DFT (PBE) predicts that Ba2WTeO8 (I-4) has a formation energy referenced to the I41/a phases of BaWO4 and BaTeO4 of 0.441 meV atom⁻¹.